* TaTiLuO6 (P21/c): the Bethe-Salpeter equation (on r²SCAN's bands) BSE binding energy of the lowest singlet exciton 1.020 eV, energy separation from S1 to the first bright excitonic state 415 meV, energy of the first non-dark singlet exciton relative to the lowest singlet 0.000 meV
* GaBeAsTe (Pmn21), start: r²SCAN: G₀W₀@r²SCAN min. Eg^dir (G0W0, r2SCAN start) 2.60 eV, offset of the smallest direct gap above the band gap in G0W0 starting from r2SCAN 0.11 eV